Simulation summary

formula; space group; system; functional; remark; theoretical band-gap energy [eV]
(100) monoclinic Sn₂Mg₂GeO₈ surface; C2/m; film thickness 10.0 Å; HSE06; -; 4.38
(100) monoclinic AlGa₄In surface; C2/m; film thickness 13.5 Å; mBEEF; -; 0.00
orthorhombic Y₄BSe₂S; Cmmm; -; HSEsol; -; 0.00
(112̄0) hexagonal AuTa₄SiC₂ surface; P6̄m2; film thickness 4.8 Å; r²SCAN+D3(BJ); -; 0.00
(101̄0) trigonal Sn₇Ti₁₀ surface; P3̄1m; film thickness 14.1 Å; HISS; -; 0.00
(001) cubic NbPbF₆ surface; Fm3̄m; film thickness 8.8 Å; HSE06; doubtful: a missing or small moment may come from starting with too little spin, or none; 0.00
(112̄0) rhombohedral Cd₃Mg₂S₄Te surface; R3m; film thickness 8.3 Å; HSE06; -; 2.52
MgCdZn3Te5; -; (010) film, about 9 Å thick (on the ordered crystal's own axes), with S for the outermost Te; optPBE-vdW; -; 1.47